First-principles data

Calculations on Ti2Pd2Au3 [No. 12] with r2SCAN yield a N(E_F) of 0.55 per eV per atom.
With r²SCAN+U+rVV10, we obtain for TlMn2InCl6 [C2/c] an average Bader charge of Tl of 0.76 e, an average Bader charge of Mn of 1.42 e, an average Bader charge of In of 0.80 e and an average Bader charge of Cl of -0.74 e.
With r²SCAN+rVV10, we obtain for GeP [R3m] a per-atom electron population of the occupied Ge(4s) states of 1.3, a centroid of the occupied Ge 4s PDOS (E_F = 0) of -10.33 eV, a per-atom electron population of the occupied Ge(4p) states of 2.5, a per-atom electron population of the occupied P(3p) states of 3.5 and a centroid of the occupied P 3p PDOS (E_F = 0) of -4.03 eV.
Calculations on Ti2Sb [No. 129] with r2SCAN yield a Ti 3d partial density of states at the Fermi level per eV per Ti atom of 1.01, a Sb 5s partial density of states at the Fermi level per eV per Sb atom of 0.006 and a Sb 5p partial density of states at the Fermi level per eV per Sb atom of 0.093.